First-principles data

compound & symmetry & method & remark & magnetic moment [μB per atom] \\
\hline
Ti$_{2}$CsF$_{7}$ & P4/mmm, tetragonal & DFT-r2SCAN & the magnetic order is undecided & 0.2 \\
MnLiP & P4$_{2}$22, tetragonal & r2SCAN+rVV10 & - & 0.0 \\
ZrNi4Al8 & I4/mmm & DFT-r2SCAN & - & 0.0 \\
RbBiF6 & R-3 & DFT-r2SCAN & - & 0.0 \\
GaPtY & Pnma, orthorhombic & DFT-r2SCAN & - & 0.0 \\
TlBaLuF6 & P-6 & DFT-r2SCAN & - & 0.0 \\
LiPF$_{6}$ & P312, trigonal & DFT-r2SCAN & - & 0.0 \\
TlNaRb$_{2}$Cl$_{6}$ & Fm$\bar{3}$m, cubic & r2SCAN+rVV10 & - & 0.0 \\
CaGeB$_{2}$O$_{6}$ & R$\bar{3}$, rhombohedral & DFT-PBE & - & 0.0 \\
LiPO$_{3}$ & Cc, monoclinic & DFT-r2SCAN & - & 0.0 \\
TiCs$_{2}$F$_{6}$ & Fm$\bar{3}$m, cubic & r2SCAN+U & - & 0.0 \\
AlOs$_{3}$Zr$_{2}$ & P6$_{3}$/mmc, hexagonal & DFT-r2SCAN & - & 0.3 \\